Calculated properties

## MgTe (magnesium telluride) (P3̄m1)
DFT (LDA) results
electron band mass: 0.26 mₑ

## Au₃Bi₂KRb₂ (R3̄m)
DFT-PBEsol results
electron band mass: 0.24 mₑ